First-principles data

At the ωB97M-V//ωB97X-D3(BJ) level, the TiCl2(OSiH3) + Cl⁺ dissociation channel of isolated TiCl3(OSiH3)⁺ (remark: not checked against measurements; the ion is at best metastable) shows a dissociation energy D_0 of 5.92 eV. According to ωB97M-V//ωB97X-D3(BJ), the Mn(CO)5 + Cl⁺ dissociation channel of isolated MnCl(CO)5⁺ (remark: not checked against measurements; far from the other functionals; the double hybrid and the other functionals disagree; a ground state's spin is unsure) has a dissociation energy D_0 of 8.14 eV. According to ωB97M-V//ωB97X-D3(BJ), the gas-phase dissociation ZnMe(CH2Ph)⁻ → ZnMe⁻ + CH2Ph (remark: not checked against measurements; the ion is at best metastable) has a dissociation energy D_0 of 1.60 eV. According to ωB97M-V//ωB97X-D3(BJ), the gas-phase dissociation BiPh3⁻ → BiPh2⁻ + Ph (remark: not checked against measurements; the ion is at best metastable) has a dissociation energy D_0 of 1.14 eV. According to ωB97M-V//ωB97X-D3(BJ), the gas-phase dissociation SiMe3(O2CH)⁺ → SiMe2(O2CH)⁺ + CH3 (remark: not checked against measurements) has a dissociation energy D_0 of 0.27 eV. At the ωB97M-V//ωB97X-D3(BJ) level, the gas-phase dissociation PdCp(allyl)⁺ → PdCp + allyl⁺ (remark: not checked against measurements; far from the other functionals; a structure keeps a stray imaginary mode) shows a dissociation energy D_0 of 3.89 eV. According to ωB97M-V//ωB97X-D3(BJ), the gas-phase fragmentation [Co(O2CH)2]⁺ → [Co(O2CH)]⁺ + O2CH (remark: not checked against measurements) has a dissociation energy D_0 of 2.87 eV. According to ωB97M-V//ωB97X-D3(BJ), the gas-phase dissociation 2-C4F6⁺ → CF3CCCF2⁺ + F (parent molecule: hexafluoro-2-butyne) (remark: not checked against measurements) has a dissociation energy D_0 of 1.45 eV. At the ωB97M-V//ωB97X-D3(BJ) level, the gas-phase dissociation InMe3(PMe3)⁻ (in loosely held pieces) → InMe3⁻ + PMe3 (remark: not checked against measurements; the ion is at best metastable; a dipole-bound anion wouldn't show in this basis) shows a dissociation energy D_0 of 0.23 eV. According to ωB97M-V//ωB97X-D3(BJ), gas-phase fragmentation of the TaHCl4⁻ anion to TaHCl3⁻ and atomic chlorine (remark: not checked against measurements) has a dissociation energy D_0 of 4.46 eV. At the ωB97M-V//ωB97X-D3(BJ) level, the NCl + Br⁺ dissociation channel of isolated NClBr⁺ (remark: not checked against measurements) shows a dissociation energy D_0 of 3.28 eV. At the ωB97M-V//ωB97X-D3(BJ) level, loss of F⁻ from gaseous InF2Cl⁻ to give InFCl (remark: not checked against measurements) shows a dissociation energy D_0 of 3.54 eV. According to ωB97M-V//ωB97X-D3(BJ), the gas-phase dissociation ClNO2⁺ (in loosely held pieces) → ClNO + O⁺ (remark: not checked against measurements; unsure, as CCSD(T) disagrees) has a dissociation energy D_0 of 5.93 eV. At the ωB97M-V//ωB97X-D3(BJ) level, the gas-phase dissociation Ge(dmamp)⁺ → Ge⁺ + dmamp (dmamp: 1-dimethylamino-2-methyl-2-propoxo) (remark: not checked against measurements) shows a dissociation energy D_0 of 6.77 eV. At the ωB97M-V//ωB97X-D3(BJ) level, loss of Br⁻ from gaseous GeHBr2⁻ to give GeHBr (remark: not checked against measurements) shows a dissociation energy D_0 of 1.82 eV. According to ωB97M-V//ωB97X-D3(BJ), the gas-phase dissociation AuMe2(PMe3)⁻ (in loosely held pieces) → AuMe2⁻ + PMe3 (remark: not checked against measurements) has a dissociation energy D_0 of 0.43 eV. At the ωB97M-V//ωB97X-D3(BJ) level, the gas-phase dissociation SiH2(NiPr2)⁺ → SiH(NiPr2)⁺ + H (remark: not checked against measurements) shows a dissociation energy D_0 of 3.86 eV. According to ωB97M-V//ωB97X-D3(BJ), the gas-phase dissociation Sn(OMe)2⁻ → Sn(OMe) + OCH3⁻ (remark: not checked against measurements) has a dissociation energy D_0 of 2.69 eV. At the ωB97M-V//ωB97X-D3(BJ) level, gas-phase elimination of atomic oxygen from SiOF⁺ yielding SiF⁺ (remark: not checked against measurements) shows a dissociation energy D_0 of 2.69 eV. According to ωB97M-V//ωB97X-D3(BJ), gas-phase elimination of the OH⁻ anion from Bi(OH)3⁻ to leave Bi(OH)2 (remark: not checked against measurements) has a dissociation energy D_0 of 2.26 eV. According to ωB97M-V//ωB97X-D3(BJ), the gas-phase dissociation GeF2Br2⁻ → GeF2Br⁻ + Br (remark: not checked against measurements) has a dissociation energy D_0 of 1.46 eV. At the ωB97M-V//ωB97X-D3(BJ) level, the gas-phase dissociation AlCpMe2⁻ (rearranged) → AlMe2⁻ + Cp (remark: not checked against measurements; the ion is at best metastable) shows a dissociation energy D_0 of 2.42 eV. At the ωB97M-V//ωB97X-D3(BJ) level, the gas-phase dissociation MeCH=NH⁺ → CH3CHN + H⁺ (parent molecule: ethanimine) (remark: not checked against measurements) shows a dissociation energy D_0 of 7.86 eV. At the ωB97M-V//ωB97X-D3(BJ) level, the gas-phase dissociation CuCl(py)⁻ → Cu(py) + Cl⁻ (py: pyridine) (remark: not checked against measurements) shows a dissociation energy D_0 of 2.30 eV.